The (101) surface of MnPt (P4/mmm) (sites: 1) was studied in RPA, on RPBE's structures, where its adsorption energy of H in the RPA equals -0.42 eV. GaIr5Ta4 (001) (C2/m) (sites: 1) was studied in RPA, on RPBE's structures, where its adsorption energy of H in the RPA equals -0.57 eV. Within RPA, on RPBE's structures, the (10-14) surface of ScWC2 (R-3m) (sites: 1) is found to have an adsorption energy of H in the RPA of -0.42 eV. Within RPA, on RPBE's structures, ZnRhBa2 (0001) (P6_3/mmc) is found to have an adsorption energy of H in the RPA of -0.52 eV. GaNi3Ge2Si3 (101) (Imm2) (sites: 2) was studied in RPA, on RPBE's structures, where its adsorption energy of H in the RPA equals -0.06 eV, its adsorption energy of CO in the RPA equals 0.09 eV and its adsorption energy of H less that of CO in the RPA equals -0.15 eV. In3Ni2 (11-20) (P-3m1) (sites: 1) was studied in RPA, on RPBE's structures, where its adsorption energy of H in the RPA equals -0.29 eV. Within RPA, on RPBE's structures, Cd2Pd4TiHfMg2 (100) (C2/m) (sites: 2) is found to have an adsorption energy of H in the RPA of -0.22 eV. Within RPA, on RPBE's structures, the (110) surface of Pd3PtSb4 (P2/m) (sites: 2) is found to have an adsorption energy of H in the RPA of -0.05 eV, an adsorption energy of CO in the RPA of -0.31 eV and an adsorption energy of H less that of CO in the RPA of 0.25 eV. Ti2KCO2 (0001) (P6_3/mmc) (sites: 1) was studied in RPA, on RPBE's structures, where its adsorption energy of H in the RPA equals -0.53 eV. The (110) surface of beta-brass (CuZn) (Pm-3m) (sites: 1) was studied in RPA, on RPBE's structures (remark: relaxed again to a volume 9% larger than its try's), where its adsorption energy of H in the RPA equals -0.08 eV, its adsorption energy of CO in the RPA equals -0.25 eV and its adsorption energy of H less that of CO in the RPA equals 0.17 eV. Within RPA, on RPBE's structures, NiAs-type platinum monobismuthide (11-20) (P6_3/mmc) (sites: 1) is found to have an adsorption energy of H in the RPA of -0.31 eV.